Calculated properties

YCrMoN₄ (P2₁/m) / r2SCAN / calculated bandgap: 1.35 eV
L10 FePd / OFR2 / calculated bandgap: 0.00 eV
HfZr₂N₄ (Pnma) / r2SCAN / calculated bandgap: 1.38 eV
VWN₃ (Pca2₁) / r2SCAN / calculated bandgap: 0.22 eV
MnTc₂O₆ (P3̄1m) / r2SCAN / calculated bandgap: 0.07 eV
LaMoN₃ (R3c) / HSE06 / calculated bandgap: 1.98 eV
Sr₄Sb₂O₉ (P2₁/c) / r2SCAN / calculated bandgap: 2.41 eV
CaY₂Ag₂O₅ (R3̄m) / r2SCAN / calculated bandgap: 0.48 eV
V₂GaSn (P4/nmm) / r2SCAN / calculated bandgap: 0.00 eV
KMn₂AsTe (I4mm) / HSE06 / calculated bandgap: 1.70 eV
Al₂WO₅ (P2₁/c) / HSE06 / calculated bandgap: 0.09 eV
Sc₂ZrO₅ (P2₁/c) / r2SCAN / calculated bandgap: 4.35 eV
B₂O₃-II / HSE06 / calculated bandgap: 10.64 eV [measured: B2O3 (phase not stated): band gap = 9.0 eV]
Sr₃Y₂Sb₄ (I4̄) / r2SCAN / calculated bandgap: 0.40 eV
FeCo3Al4 (P4/mmm) / r2SCAN / calculated bandgap: 0.00 eV
VCr3Ni3 (I4mm) / r2SCAN / calculated bandgap: 0.00 eV